DFT (r2SCAN) run on Fe solute atom at the [001] symmetric tilt Σ5 (310) grain boundary in face-centred cubic Cu, solute swapped for a Cu atom 2.1 Å from the plane of the boundary, one per 0.81 nm² of boundary area (remark: this method missed its lab check) finished: E_seg vs. substitutional solute in bulk Cu (E_seg < 0: segregation favored) = -0.07 eV